formula	method	E_rel (start = 0) [eV]
Si: silicon with 3 P added and 4 Si removed, in charge state +1, structure 58d62a	PBEsol	-0.31